Ru (space group P6$_3$/mmc, hexagonal), Br adatom on the (0001) surface, unreconstructed vicinal (01$\bar{1}$9) surface, alternating A and B steps, mean terrace width 10.5 Å, one Br per 8.1 Å of step, Br in an hcp site at the close-packed A step (square microfacet), bound to 2 step-edge and 1 terrace Ru atoms | r2SCAN+rVV10 on rescaled PBEsol geometries (remark: not checked against measurements) | energy relative to the most stable terrace site: -0.06 eV
Cu (space group Fm$\bar{3}$m, cubic), I adatom on the (111) surface, I in an hcp hollow at the {100}-microfaceted (A) step of unreconstructed (557), coordinated to 2 step-edge Cu and 1 terrace Cu, terrace width 12.4 Å, I spacing 7.6 Å along the step | PBEsol (remark: not checked against measurements) | energy relative to the most stable terrace site: -0.23 eV